Simulation summary

pristine am-InGaZnO4 surface, surface In atom (bonded to 3 O, and to C of the adsorbate; 0.5 Å below the adsorbate-free surface's top heavy atom) beside reacted ZnEt2 (split into C2H5Zn (on O) and C2H5 (on In)), adsorbate coverage of 0.86 per nm² by HSE06 ΔSCF on r2SCAN+rVV10 geometries (remark: its lab check passed, but had no case like this; one small patch, and a learned potential made the glass; other products may be lower) → core-level In 3d5/2 binding-energy shift (relative to the substrate's own line) -0.26 eV
bare InP(110) surface, surface In atom (bonded to 3 P, and to O of the adsorbate; 2.3 Å below the adsorbate-free surface's top heavy atom; one of 2 alike) beside reacted O3 (split into 3 × O (on In and P)), adsorbate coverage of 0.68 per nm² by HSE06 ΔSCF on r2SCAN+rVV10 geometries (remark: its lab check passed, but had no case like this; other products may be lower) → core-level In 3d5/2 binding-energy shift (relative to the substrate's own line) 0.06 eV